crystal	symmetry	method	remark	result
Zr2InN	R-3m	PET-OMAD-S (machine-learned potential)	without LO-TO splitting	highest phonon wavenumber at q = 0 (without LO–TO splitting) 522 cm^-1
Mg2CdZnSe4	R3m	PBEsol+D3(BJ)	-	mean atomic volume 24.9 A^3/atom